First-principles data

crystal  space group  system  theory  magnetization M [Bohr magnetons per atom]
cubic YCrF₆  Fm-3m, No. 225  on the lattice of YTiF6  LDA  0.38
rhombohedral Mn₂InSbO₆  R3, No. 146  on the lattice of Mg2InSbO6  r²SCAN  1.00
CsNaMoCl6  P312  +2.4% biaxial strain in the (0001) plane  r²SCAN+rVV10  0.22
MnWF6  R-3  -  HSE06  0.38